## RbAlSe2O8 (P-3m1, trigonal), at p = 16 GPa
PBEsol+D3 results
CBM effective mass: 0.51 m_0

## Sb2O3 (P-42_1c, tetragonal)
MS2 results
CBM effective mass: 0.37 m_0